DFT results

r2SCAN+rVV10 run on Cs2Y2ZrSe6 in C2/m finished: d_NN(Zr–Se) = 2.72 Å, d_NN(Y–Se) = 2.85 Å, d_NN(Cs–Se) = 3.55 Å
r2SCAN+rVV10 run on Ba3BiTe in P21/m (remark: metallic, and in good metals electrons carry most of the heat) finished: bulk/shear modulus ratio = 2.11, P-wave velocity V_P = 2.67 km s⁻¹, shear sound velocity = 1.44 km s⁻¹, Debye sound velocity v_D = 1.60 km s⁻¹, Debye temperature θ_D = 130 K, κ_L,min = 0.23 W m-1 K-1